{"compound": "Sn2Si7Ge", "space_group": "Cm", "method": "DFT-LDA", "remark": "doubtful: it includes the strain energy of another functional's geometry", "SnSi4–SnGe4 mixing energy (C2/m endmembers as reference) [meV atom⁻¹]": 8.064}
{"compound": "SnSiGe3", "space_group": "C2/m", "method": "SCAN", "remark": "doubtful: it includes the strain energy of another functional's geometry", "SnSi4–SnGe4 mixing energy (C2/m endmembers as reference) [meV atom⁻¹]": 3.412}